Calculated properties

Within r²SCAN, CuCd2NpO6 (C2/m) is found to have an enthalpy of formation of -1.87 eV atom⁻¹.
Within r²SCAN, Fe8Ga (I4/mmm) is found to have a logarithmic derivative of the magnetic moment with respect to volume of 0.63 and a bulk modulus of 161 GPa.
FrMoF6 (Immm) was studied in r2SCAN+U, where its magnetic moment at the Mo site equals 0.53 μB.
Within r²SCAN, Sr5Mg4Al (P4/mmm) is found to have a D(E_F) of 0.81 per eV per atom.